HSE06 run on cassiterite (SnO2), substitutional Mg impurity at the Sn site, charge +1, spin 3/2, about Cs symmetry, nucleus: Mg with 6 O at 1.96 to 2.22 Å, part of the defect, 2.18 Å from the atom with the most spin (remark: a lower, rearranged state exists; the ground state is unsure) finished: quadrupole coupling eQVzz/h of ²⁵Mg = 8.15 MHz, field-gradient asymmetry η = 0.15, net spin on the atom (in its Voronoi cell) = -0.011 electrons, net s spin on the atom (in its PAW sphere) = -0.002 electrons, net p spin on the atom (in its PAW sphere) = -0.003 electrons, net d spin on the atom (in its PAW sphere) = -0.001 electrons
PBEsol on HSE06 geometries run on β-Si3N4, complex formed by H at an interstitial site and a substitutional Mg impurity at the Si site, charge 0, spin 1/2, about Cs symmetry, nucleus: Mg with 4 N at 1.92 to 2.07 Å and 1 H at 2.12 Å, part of the defect, 1.94 Å from the atom with the most spin finished: quadrupole coupling eQVzz/h of ²⁵Mg = 16.2 MHz, net spin on the atom (in its Voronoi cell) = -0.001 electrons
DD-PBE0 on HSE06 geometries run on C (Fd-3m), substitutional Mg, charge 0, spin 1, about C3v symmetry, nucleus: Mg with 12 C at 1.83 to 2.56 Å, part of the defect, 1.86 Å from the atom with the most spin finished: quadrupole coupling eQVzz/h of ²⁵Mg = -29.3 MHz, net spin on the atom (in its Voronoi cell) = 0.126 electrons
DD-PBE0 on HSE06 geometries run on MgO, complex formed by H at an interstitial site and H at an interstitial site, charge +1, spin 1/2, about D2h symmetry, nucleus: Mg with 6 O at 2.03 to 2.14 Å, 2.03 Å from the atom with the most spin, mean of 4 alike (remark: this charge is never the stable one) finished: quadrupole coupling eQVzz/h of ²⁵Mg = -3.58 MHz, net spin on the atom (in its Voronoi cell) = 0.005 electrons
DD-PBE0 on HSE06 geometries run on c-In2O3, substitutional Mg impurity at the In site, charge 0, spin 1/2, on the In site with 6 O at a mean 2.19 Å, about C2 symmetry, nucleus: Mg with 6 O at 2.09 to 2.17 Å, part of the defect, 2.09 Å from the atom with the most spin (remark: a lower, rearranged state exists; the sign means little, as η is near 1) finished: quadrupole coupling eQVzz/h of ²⁵Mg = 4.01 MHz
HSE06 run on corundum (Al2O3), complex formed by a missing O atom and a substitutional Mg impurity at the Al site, charge 0, spin 1/2, about C1 symmetry, nucleus: Mg with 5 O at 1.94 to 2.08 Å, part of the defect, 3.28 Å from the atom with the most spin finished: quadrupole coupling eQVzz/h of ²⁵Mg = 13.1 MHz, field-gradient asymmetry η = 0.31, net spin on the atom (in its Voronoi cell) = 0.176 electrons, net s spin on the atom (in its PAW sphere) = 0.009 electrons, net p spin on the atom (in its PAW sphere) = 0.012 electrons, net d spin on the atom (in its PAW sphere) = 0.004 electrons
PBEsol on HSE06 geometries run on InGaZnO4 (P2/m), complex formed by a missing Zn atom and a substitutional Mg impurity at the Zn site, Ga and Zn ordered in rows, charge -1, spin 1/2, about C1 symmetry, nucleus: Mg with 5 O at 1.98 to 2.09 Å, part of the defect, 4.02 Å from the atom with the most spin (remark: this charge is never the stable one) finished: quadrupole coupling eQVzz/h of ²⁵Mg = -4.36 MHz, net spin on the atom (in its Voronoi cell) = 0.000 electrons
DD-PBE0 on HSE06 geometries run on antiferrodistortive SrTiO3, substitutional Mg impurity at the Ti site, charge -1, spin 1/2, about C1 symmetry, nucleus: Mg with 6 O at 2.02 to 2.10 Å, part of the defect, 2.1 Å from the atom with the most spin (remark: this charge is never the stable one; some of the distortion may be the host's own) finished: quadrupole coupling eQVzz/h of ²⁵Mg = 3.19 MHz, net spin on the atom (in its Voronoi cell) = 0.003 electrons
HSE06 run on quartz (SiO2) (P3_221), complex formed by a substitutional Mg impurity at the Si site and a substitutional B impurity at the Si site, charge -2, spin 1/2, about C1 symmetry, nucleus: Mg with 4 O at 1.87 to 2.00 Å, part of the defect, 2.0 Å from the atom with the most spin finished: quadrupole coupling eQVzz/h of ²⁵Mg = 9.84 MHz, field-gradient asymmetry η = 0.40, net spin on the atom (in its Voronoi cell) = -0.001 electrons, net s spin on the atom (in its PAW sphere) = -0.001 electrons, net p spin on the atom (in its PAW sphere) = -0.001 electrons
r2SCAN on HSE06 geometries run on Si, substitutional Mg, charge -1, spin 1/2, about C3v symmetry, nucleus: Mg with 4 Si at 2.49 to 2.66 Å, part of the defect, 2.66 Å from the atom with the most spin finished: quadrupole coupling eQVzz/h of ²⁵Mg = 13.3 MHz, net spin on the atom (in its Voronoi cell) = 0.105 electrons
DD-PBE0 on HSE06 geometries run on rutile TiO2 (P4_2/mnm), substitutional Mg impurity at the Ti site, charge -1, spin 1/2, about Cs symmetry, nucleus: Mg with 6 O at 2.03 to 2.08 Å, part of the defect, 2.08 Å from the atom with the most spin (remark: this charge is never the stable one) finished: quadrupole coupling eQVzz/h of ²⁵Mg = 2.50 MHz, net spin on the atom (in its Voronoi cell) = -0.003 electrons
PBEsol on HSE06 geometries run on β-Ga2O3, substitutional Mg impurity at the Ga site, charge 0, spin 1/2, on the Ga site with 6 O at a mean 2.00 Å, about C1 symmetry, nucleus: Mg with 6 O at 1.98 to 2.15 Å, part of the defect, 2.15 Å from the atom with the most spin finished: quadrupole coupling eQVzz/h of ²⁵Mg = 4.94 MHz, net spin on the atom (in its Voronoi cell) = -0.003 electrons
DD-PBE0 on HSE06 geometries run on GaN, complex formed by a missing N atom and a substitutional Mg impurity at the Ga site, charge +1, spin 1/2, about Cs symmetry, nucleus: Mg with 3 N at 1.99 to 2.01 Å, part of the defect, 3.44 Å from the atom with the most spin (remark: this charge is never the stable one) finished: quadrupole coupling eQVzz/h of ²⁵Mg = 26.2 MHz, net spin on the atom (in its Voronoi cell) = 0.118 electrons
DD-PBE0 on HSE06 geometries run on monoclinic HfO2 (P21/c), Mg on Hf's site next to a vacancy of O, charge +1, spin 1/2, on the O site with 3 Hf at a mean 2.08 Å, about C1 symmetry, nucleus: Mg with 6 O at 2.07 to 2.18 Å, part of the defect, 2.18 Å from the atom with the most spin (remark: this charge is never the stable one) finished: quadrupole coupling eQVzz/h of ²⁵Mg = -8.48 MHz, net spin on the atom (in its Voronoi cell) = -0.003 electrons
HSE06 run on 4H-SiC, substitutional Mg impurity at the Si site, 4H polytype, charge -1, spin 1/2, on the quasi-cubic site of Si, about Cs symmetry, nucleus: Mg with 4 C at 2.06 to 2.18 Å, part of the defect, 2.18 Å from the atom with the most spin finished: quadrupole coupling eQVzz/h of ²⁵Mg = 15.8 MHz, field-gradient asymmetry η = 0.09, net spin on the atom (in its Voronoi cell) = 0.048 electrons, net s spin on the atom (in its PAW sphere) = -0.003 electrons, net p spin on the atom (in its PAW sphere) = 0.015 electrons, net d spin on the atom (in its PAW sphere) = 0.006 electrons